At the r²SCAN level, HfZr2MoC2N2 in Cm, No. 8 (+2.25% equibiaxial strain in (001)) shows a near-Fermi-level density of states (DOS, window half-width ≈ 0.2 eV) of 0.442 states/eV per atom, a strain-induced change in total energy of 14.87 meV per atom and a half-trace of the in-plane stress tensor (compression negative) of 8.054 GPa.
At the r²SCAN level, SbNbTe4 in P-6m2, No. 187 (+1.2% [1-100] uniaxial strain) shows a near-Fermi-level density of states (DOS, window half-width ≈ 0.2 eV) of 0.832 states/eV per atom.
At the PW91 level, ZrPd3Si3Ge in Pm, No. 6 shows a near-Fermi-level density of states (DOS, window half-width ≈ 0.2 eV) of 0.383 states/eV per atom.
At the r²SCAN level, TiMoCo6 in P-6m2, No. 187 (+2.4% equibiaxial strain in (0001)) shows a near-Fermi-level density of states (DOS, window half-width ≈ 0.2 eV) of 0.865 states/eV per atom, a strain-induced change in total energy of 20.61 meV per atom and a half-trace of the in-plane stress tensor (compression negative) of 11.64 GPa.
At the GGA-PBE level, L12 Pt3Sn shows a near-Fermi-level density of states (DOS, window half-width ≈ 0.2 eV) of 0.299 states/eV per atom and a mean Fermi velocity ⟨v_F⟩ of 3.006 10⁵ m/s.
According to MS2, fluorite-type PtAl2 in Fm-3m has a near-Fermi-level density of states (DOS, window half-width ≈ 0.2 eV) of 0.388 states/eV per atom and a mean Fermi velocity ⟨v_F⟩ of 10.12 10⁵ m/s.
According to GGA-PBEsol, VNbCN in P3m1, No. 156 (+1.5% equibiaxial strain in (11-20)) has a near-Fermi-level density of states (DOS, window half-width ≈ 0.2 eV) of 0.515 states/eV per atom and a mean Fermi velocity ⟨v_F⟩ of 3.463 10⁵ m/s.
According to WC, AgCuAl4 in P4/mmm has a near-Fermi-level density of states (DOS, window half-width ≈ 0.2 eV) of 0.307 states/eV per atom.